Computed values

Crystal & Symmetry & Functional & Result \\
\hline
Sr5NbV3O15 & P3m1 & PET-OMAD-S (machine-learned potential) & atomic volume 12.0 Å3/atom \\
Hg2Zn3S4Se & Cm & PET-MAD-S 1.6+D3(BJ) (machine-learned potential) & lowest ω$_{opt}$(Γ) (< 0 if imaginary) 23.83 1/cm \\